Calculated properties

When [TiF2(OH)3(H2O)]2− in water (octahedrally coordinated, doublet spin state) is calculated with B3LYP-D4/C-PCM with no outer waters, the minimum Ti–F bond length is 1.981 Å, the longest Ti–F bond length is 2.028 Å, the min. bond length (Ti-OH) is 2.002 Å, the largest Ti–O(hydroxido) bond distance is 2.053 Å and the distance between titanium and the coordinated water oxygen is 2.432 Å.